Calculated properties

The V_Al-Mg_Al associate in wurtzite aluminum nitride in No. 186 (charge -1, spin 3/2, about Cs symmetry, nucleus: Al with 4 N at 1.86 to 1.89 Å, 5.01 Å from the atom with the most spin, mean of 2 alike) was studied in DD-PBE0 on HSE06 geometries, where its aluminum-27 nuclear quadrupole coupling eQV_zz/h equals -2.80 MHz and its spin density integrated over the atom's Voronoi cell equals -0.001 electrons.